Calculated properties

formula, symmetry, system, functional, remark, result
MgSb3O6, R-3, -, "r2SCAN+rVV10, for the best-conducting or the mean polarisation", -, energy of the lowest plasmon for the best-conducting or the mean polarisation 1.00 eV
(010)-oriented CaAuIn2 surface, "Cmcm, orthorhombic", -, r2SCAN+rVV10, -, surface energy 0.89 J/m²
SmMoO4F, "P21/c, monoclinic", -, HSE, 4f levels left out, computed least direct gap 5.60 eV
LaCuOS, P4/nmm, -, Slack's formula on r2SCAN's elastic constants, -, lattice thermal conductivity at 300 K by Slack's formula 5.4 W/(m K)
stannite CuZn2InS4, -, -, r2SCAN+rVV10, -, lattice thermal conductivity in its best direction at 300 K by the Boltzmann equation in r2SCAN 14.37 W/(m K)
(001)-oriented RbIrSi surface, "P4/nmm, tetragonal", -, r2SCAN+rVV10, -, work function 1.92 eV
MgTi2O5, "C2/c, monoclinic", -, r2SCAN+U, -, lattice thermal conductivity along a at 300 K by the Boltzmann equation in r2SCAN+U 7.49 W/(m K); lattice thermal conductivity along b at 300 K by the Boltzmann equation in r2SCAN+U 7.42 W/(m K); lattice thermal conductivity along c at 300 K by the Boltzmann equation in r2SCAN+U 9.01 W/(m K); lattice thermal conductivity in its best direction at 300 K by the Boltzmann equation in r2SCAN+U 9.04 W/(m K); free path beyond which half of the heat is carried at 300 K by the Boltzmann equation in r2SCAN+U 32.9 nm; mean lattice thermal conductivity with one isotope of each element at 300 K by the Boltzmann equation in r2SCAN+U 8.01 W/(m K)
In4AsP3, "Amm2, orthorhombic", -, DD-r2SCANH with spin-orbit coupling, -, excess of the least direct gap over the band gap by DD-r2SCANH 0.00 eV
Mg2HgZnS4, "Pmn21, orthorhombic", -, "Meep, on r2SCAN with the gap of HSE06", -, efficiency of a flat lens's zone at 365 nm 39.6 %
Hf6In2N, "Fm-3m, cubic", -, r²SCAN, -, volume 19.5 Å³ per atom
Hg3Tl3S, "P21/m, monoclinic", -, r²SCAN, -, phonon-limited resistivity at 300 K along the best direction in r2SCAN 53.54 μΩ cm
Mg2VSbO6, "R3, rhombohedral", -, r2SCAN+U, -, free path beyond which half of the heat is carried at 300 K by the Boltzmann equation in r2SCAN+U 58.6 nm; share of the heat-carrying phonons' scattering that is by four-phonon collisions at 300 K by the Boltzmann equation in r2SCAN+U 3.0 %
Ba5Pd2Au5, C2/m, -, r²SCAN, -, ratio of the second-greatest to the greatest of the three principal plasma energies 0.91; share of sunlight that a flat surface absorbs 52 %; transmittance of daylight through a film 10 nm thick 45 %; plasmonic quality −ε1/ε2 at 633 nm 0.08; reflectance at 633 nm 43 %; contrast of the reflectance between polarisations at 633 nm 21 points
(110)-oriented aluminate sodalite Cd4Al6O12Te surface, -, -, r²SCAN, may be polar, surface energy 1.46 J/m²
Sc2SiTe4, "C2/m, monoclinic", -, r2SCAN+rVV10, -, lattice thermal conductivity along a at 300 K by the Boltzmann equation in r2SCAN 0.98 W/(m K); lattice thermal conductivity along b at 300 K by the Boltzmann equation in r2SCAN 1.47 W/(m K); lattice thermal conductivity along c at 300 K by the Boltzmann equation in r2SCAN 1.08 W/(m K); free path beyond which half of the heat is carried at 300 K by the Boltzmann equation in r2SCAN 9.5 nm; mean lattice thermal conductivity with one isotope of each element at 300 K by the Boltzmann equation in r2SCAN 1.18 W/(m K); share of the heat-carrying phonons' scattering that is by four-phonon collisions at 300 K by the Boltzmann equation in r2SCAN 11.0 %
Li5AlO4, "Pmmn, orthorhombic", -, HSE, -, computed band gap 6.79 eV
Mg3SeS2, "P-3m1, trigonal", temperature: 300, Boltzmann equation in the hybrid HSE06, -, "mean lattice thermal conductivity at 300 K by the Boltzmann equation in HSE06 5.12 W/(m K); lattice thermal conductivity in its worst direction at 300 K by the Boltzmann equation in HSE06 4.69 W/(m K); ratio of the best direction's lattice thermal conductivity to the worst's at 300 K by the Boltzmann equation in HSE06 1.14; mean width of the phonons, as a share of their frequency, in HSE06 at 300 K 2.1 %; share of the lattice thermal conductivity that is tunnelling between modes at 300 K by the Boltzmann equation in HSE06 6.07 %"
Mn6Ga2C, "P4/mmm, tetragonal", -, "r2SCAN, quasi-harmonic to first order", -, mean linear thermal expansion at 300 K by r2SCAN 11.64 10⁻⁶/K; mean linear thermal expansion from 300 to 1000 K by r2SCAN 12.5 10⁻⁶/K; mean Grüneisen parameter at 300 K by r2SCAN 1.19; thermal pressure coefficient at 300 K by r2SCAN 3.34 MPa/K
Mg3ZnTe4, I-42m, -, HSEsol, -, "electronic permittivity 5.55; lowest optical vibration at Γ 56 cm⁻¹; highest vibration at Γ, with the longitudinal shift 295 cm⁻¹"
(110)-oriented Li2EuSiSe4 surface, "I-42m, tetragonal", -, r²SCAN, -, surface energy 0.45 J/m²
Ca3ZnS4, P-43m, -, HSE, -, computed band gap 3.53 eV
Ca3MoO6, "P21/c, monoclinic", -, r²SCAN, -, "share of the positive part of the expansion at 300 K that modes with a negative Grüneisen parameter cancel, by r2SCAN 1 %; mean linear thermal expansion at 300 K in the full quasi-harmonic approximation by r2SCAN 10.1 10⁻⁶/K"
Gd3CuO6, "P-1, triclinic", -, r2SCAN+U, -, "highest vibration at Γ, without the longitudinal shift 629 cm⁻¹; share of the strongest infrared line in the strength of all 20 %; strength of the strongest infrared line 1507 km/mol per formula unit; strength per volume of all the infrared lines 55.05 km/mol per Å³; frequency of the strongest infrared line 313 cm⁻¹"
La2MgZrO6, "P21/c, monoclinic", -, r2SCAN+U, -, formation energy -3.69 eV per atom